First-principles data

With GAM, we obtain for SnNi3S4 in P-43m an atomic volume of 19.0 Å³/atom. Calculations on NdPd2Pb2 in I4/mmm with PBEsol+SOC (remark: not the ground state) yield a maximum site-projected spin moment of 3.202 Bohr magnetons.